DFT results

* WRe₃P₆Sb₂ (space group Cm): WC density of states within about 0.4 eV of the Fermi energy 0.336 states/eV per atom
* Sr₄Te₃S (space group Pm3̄m): PBEsol+D3(BJ) calculated Eg (direct) 1.733 eV
* SrPd5Ga2 (space group Immm), -2.4% biaxial strain in the (100) plane: HSE06 hybrid DFT calculated energy gap 0.00 eV
* AuS₂I (space group C222₁): SCAN+rVV10 volume per atom 28.3 Å3/atom
* ScBiS₃ (space group R3c): SCAN+rVV10 (remark: doubtful: it includes the strain energy of another functional's geometry) E_f -1.27 eV atom⁻¹
* Zr2CoIn8 (space group P4/mmm): PET-OMat-S (machine-learned potential) lowest optical-branch frequency at the BZ center (negative for an imaginary mode) 49.76 1/cm
* SrPbSe2 (space group P4/mmm): DFT (PBEsol) directional harmonic mean hole mass ⟨1/mh*⟩⁻¹ 0.130 m0
* Cu₂As₂O₂SSe (space group P4mm): r2SCAN+D3(BJ) volume per atom 13.9 Å3/atom
* Zn₂Hg₂S₃Te (space group Pmmm): DFT (PBEsol) density of states within about 0.2 eV of the Fermi energy 0.296 states/eV per atom
* Zr₆Ge₂N (space group P3̄1m), -2% (112̄0) biaxial strain: DFT (PBEsol) density of states within about 0.2 eV of the Fermi energy 0.763 states/eV per atom, strain-induced change in total energy 6.235 meV per atom, direction-averaged in-plane stress σip (positive for tension) -2.399 GPa
* 1T-hafnium disulphide (space group P3̄m1), -2% [0001] uniaxial strain: HSE12 calculated energy gap 2.15 eV; vs experiment: unstrained HfS2 (P-3m1): band gap 1.96 eV (indirect)
* TiMoRu₂ (space group P4/mmm): PET-MAD-S 1.6 (machine-learned potential) incompressibility 193 GPa
* TiMo₂Se₆ (space group P3m1): DFT-LDA density of states within about 0.2 eV of the Fermi energy 0.205 states/eV per atom
* Mg₂Pb₃S₃Se₂ (space group Imm2), +2% (001) biaxial strain, out-of-plane dimension fixed: PET-OMAD-S (machine-learned potential) strain-induced change in total energy 7.021 meV per atom, direction-averaged in-plane stress σip (positive for tension) 2.245 GPa
* NiCu₂Sn₄ (space group C2/m): HSE06 hybrid DFT density of states within about 0.2 eV of the Fermi energy 0.276 states/eV per atom, arithmetic mean of the Voigt and Reuss shear moduli 42.05 GPa, VRH Young's modulus 108.4 GPa, Voigt-Reuss-Hill Poisson ratio ν_VRH 0.289, polycrystalline longitudinal elastic wave velocity vl 4.151 km/s, transverse acoustic velocity vT in polycrystalline form 2.261 km/s
* MgCd₅Se₃Te₃ (space group Pm): DFT (PBEsol) electron effective mass 0.07 m0